First-principles data

| compound | space group | system | observed | theory | E_vac − E_F [eV] |
|---|---|---|---|---|---|
| (001) MnP-type NiSi surface | #62 | 5.5 Å film | NiSi (Pnma): work function 4.84 eV (approximate value) | r2SCAN meta-GGA | 4.3 |